Calculated properties

r2SCAN run on amorphous indium-gallium oxide (1:5 In:Ga), O atom (neighbours Ga at 1.90 Å (which has 4 O), Ga at 2.00 Å (3 O), Ga at 2.02 Å (3 O), In at 2.31 Å (6 O); 2.87 Å from the defect) at an O vacancy holding one H (charge -1; as H on metal; the missing O was bonded to 3 Ga; nearest metals Ga at 2.0 Å, Ga at 2.2 Å, Ga at 2.2 Å, Ga at 3.4 Å and In at 3.5 Å) (remark: not checked against measurements; a learned potential made the glass; it may ionize in a larger cell; metals trap two of the electrons, and in HSE06 such forms are almost never as stable as charge +1; without the cell's charged background, about 0.2 eV higher per unit of positive charge; with the core hole its sign may differ) finished: initial-state O 1s core-level binding energy shift relative to the O average in the defect-free film = 0.52 eV, O 1s binding energy shift without final-state effects, relative to the same atom in the absence of the defect = -0.58 eV
r2SCAN run on amorphous Ga-Zn oxide (Ga:Zn = 1:5), O atom (bonded to 1 Ga and 3 Zn; 3.36 Å from the defect) at interstitial H (charge +1; as a hydroxyl; nearest metals Zn at 2.5 Å, Ga at 2.5 Å, Zn at 2.5 Å, Zn at 2.6 Å and Zn at 2.7 Å) (remark: not checked against measurements; a learned potential made the glass; without the cell's charged background, about 0.2 eV higher per unit of positive charge; with the core hole its sign may differ) finished: initial-state O 1s core-level binding energy shift relative to the O average in the defect-free film = 0.27 eV, O 1s binding energy shift without final-state effects, relative to the same atom in the absence of the defect = 0.05 eV
r2SCAN run on amorphous gallium-zinc oxide (2:1 Ga:Zn), O atom (of a hydroxyl; neighbours Zn at 1.98 Å (which has 4 O), Ga at 2.03 Å (5 O); H at 0.968 Å; 0.97 Å from the defect) at interstitial H (charge +1; as a hydroxyl; nearest metals Zn at 2.3 Å, Ga at 2.4 Å, Zn at 2.8 Å, Ga at 3.0 Å and Ga at 3.1 Å) (remark: not checked against measurements; a learned potential made the glass; without the cell's charged background, about 0.2 eV higher per unit of positive charge; with the core hole its sign may differ) finished: initial-state O 1s core-level binding energy shift relative to the O average in the defect-free film = 0.11 eV, O 1s binding energy shift without final-state effects, relative to the same atom in the absence of the defect = 0.63 eV
r2SCAN run on amorphous indium-gallium oxide (1:1 In:Ga), O atom (bonded to 3 In; 2.61 Å from the defect) at an O vacancy with one H 3.7 Å away (charge -1; as H on metal; the missing O was bonded to 1 In and 2 Ga; the metals nearest to the vacant site are In at 1.5 Å, In at 2.0 Å, In at 2.4 Å, In at 3.3 Å and Ga at 3.3 Å) (remark: not checked against measurements; a learned potential made the glass; it may ionize in a larger cell; metals trap two of the electrons, and in HSE06 such forms are almost never as stable as charge +1; without the cell's charged background, about 0.2 eV higher per unit of positive charge; with the core hole its sign may differ) finished: initial-state O 1s core-level binding energy shift relative to the O average in the defect-free film = -0.24 eV, O 1s binding energy shift without final-state effects, relative to the same atom in the absence of the defect = -0.04 eV
r2SCAN run on amorphous InGaZnO4 (cooled at 3 K/ps), O atom (bonded to 2 In and 1 Ga; 3.29 Å from the defect) at interstitial H (charge +1; as a hydroxyl; nearest metals Ga at 2.2 Å, Zn at 2.4 Å, Zn at 2.4 Å, Zn at 2.5 Å and In at 2.7 Å) (remark: not checked against measurements; a learned potential made the glass; without the cell's charged background, about 0.2 eV higher per unit of positive charge; with the core hole its sign may differ) finished: initial-state O 1s core-level binding energy shift relative to the O average in the defect-free film = -0.06 eV, O 1s binding energy shift without final-state effects, relative to the same atom in the absence of the defect = 0.16 eV
r2SCAN run on amorphous indium-zinc oxide (5:1 In:Zn), O atom (bonded to 3 In and 1 Zn; to 4 In without the defect; 3.13 Å from the defect) at an O vacancy holding two H (charge 0; as two H on metals; the missing O was bonded to 3 In; nearest metals In at 1.8 Å, In at 2.2 Å, In at 2.3 Å, In at 3.1 Å and In at 3.3 Å) (remark: not checked against measurements; a learned potential made the glass; includes a lasting rearrangement of the glass; with the core hole its sign may differ) finished: initial-state O 1s core-level binding energy shift relative to the O average in the defect-free film = 0.24 eV, O 1s binding energy shift without final-state effects, relative to the same atom in the absence of the defect = -0.05 eV
r2SCAN run on amorphous indium-gallium oxide (2:1 In:Ga), O atom (bonded to 3 In and 1 Ga; 2.71 Å from the defect) at an O vacancy holding one H (charge -1; as H on metal; the missing O was bonded to 2 In and 1 Ga; nearest metals Ga at 1.6 Å, In at 1.9 Å, In at 2.4 Å, In at 3.1 Å and Ga at 3.1 Å) (remark: not checked against measurements; a learned potential made the glass; metals trap two of the electrons, and in HSE06 such forms are almost never as stable as charge +1; without the cell's charged background, about 0.2 eV higher per unit of positive charge; with the core hole its sign may differ) finished: initial-state O 1s core-level binding energy shift relative to the O average in the defect-free film = 0.26 eV, O 1s binding energy shift without final-state effects, relative to the same atom in the absence of the defect = 0.09 eV
r2SCAN run on amorphous indium-gallium oxide (3:1 In:Ga), O atom (bonded to 3 In and 1 Ga; 3.58 Å from the defect) at an O vacancy (charge +2; the missing O was bonded to 4 In; nearest metals In at 2.1 Å, In at 2.2 Å, In at 2.4 Å, In at 2.6 Å and In at 3.5 Å) (remark: not checked against measurements; a learned potential made the glass; the structure isn't a minimum in HSE06; without the cell's charged background, about 0.2 eV higher per unit of positive charge; with the core hole its sign may differ) finished: initial-state O 1s core-level binding energy shift relative to the O average in the defect-free film = 0.36 eV, O 1s binding energy shift without final-state effects, relative to the same atom in the absence of the defect = 0.13 eV
r2SCAN run on a-InGaZnO (In:Ga:Zn = 2:1:3), O atom (bonded to 2 Ga and 1 Zn; 3.83 Å from the defect) at interstitial H (charge -1; as a hydroxyl; nearest metals Zn at 2.5 Å, Zn at 2.6 Å, Zn at 2.6 Å, Ga at 2.7 Å and In at 2.7 Å) (remark: not checked against measurements; a learned potential made the glass; it may ionize in a larger cell; metals trap two of the electrons, and in HSE06 such forms are almost never as stable as charge +1; without the cell's charged background, about 0.2 eV higher per unit of positive charge; with the core hole its sign may differ) finished: initial-state O 1s core-level binding energy shift relative to the O average in the defect-free film = 0.39 eV, O 1s binding energy shift without final-state effects, relative to the same atom in the absence of the defect = 0.06 eV
r2SCAN run on a-InGaZnO (In:Ga:Zn = 1:2:1), O atom (bonded to 2 In and 2 Zn; 3.00 Å from the defect) at interstitial H (charge -1; as H on metal; nearest metals In at 1.7 Å, Ga at 1.8 Å, Ga at 2.5 Å, Zn at 3.1 Å and Ga at 3.4 Å) (remark: not checked against measurements; a learned potential made the glass; usually not the lowest form at this charge; includes a lasting rearrangement of the glass; without the cell's charged background, about 0.2 eV higher per unit of positive charge; with the core hole its sign may differ) finished: initial-state O 1s core-level binding energy shift relative to the O average in the defect-free film = 0.73 eV, O 1s binding energy shift without final-state effects, relative to the same atom in the absence of the defect = -0.09 eV
r2SCAN run on a-InGaZnO (In:Ga:Zn = 4:2:3), O atom (bonded to 3 In; 3.57 Å from the defect) at an O vacancy with one H 3.5 Å away (charge -1; as H on metal; the missing O was bonded to 3 In and 1 Zn; the metals nearest to the vacant site are In at 1.9 Å, In at 2.2 Å, In at 2.2 Å, In at 2.4 Å and Zn at 2.9 Å) (remark: not checked against measurements; a learned potential made the glass; it may ionize in a larger cell; metals trap two of the electrons, and in HSE06 such forms are almost never as stable as charge +1; without the cell's charged background, about 0.2 eV higher per unit of positive charge; with the core hole its sign may differ) finished: initial-state O 1s core-level binding energy shift relative to the O average in the defect-free film = -0.61 eV, O 1s binding energy shift without final-state effects, relative to the same atom in the absence of the defect = -0.44 eV
r2SCAN run on amorphous Ga-Zn oxide (Ga:Zn = 5:1), O atom (bonded to 2 Ga and 1 Zn; 3.45 Å from the defect) at an O vacancy holding one H (charge +1; as H on metal; the missing O was bonded to 2 Ga and 1 Zn; nearest metals Ga at 1.8 Å, Ga at 2.2 Å, Zn at 2.4 Å, Ga at 2.9 Å and Ga at 3.1 Å) (remark: not checked against measurements; a learned potential made the glass; without the cell's charged background, about 0.2 eV higher per unit of positive charge; with the core hole its sign may differ) finished: initial-state O 1s core-level binding energy shift relative to the O average in the defect-free film = -0.14 eV, O 1s binding energy shift without final-state effects, relative to the same atom in the absence of the defect = -0.06 eV